Calculated properties

1. Cd2ZnS2Te (Imm2): GGA-PBEsol (remark: doubtful) hole mass (harmonic mean over directions) 0.167 m_e
2. EuSrAgAuAs2 (P3m1), (1+1) SL: PET-OMat-S (machine-learned potential) bulk modulus 53 GPa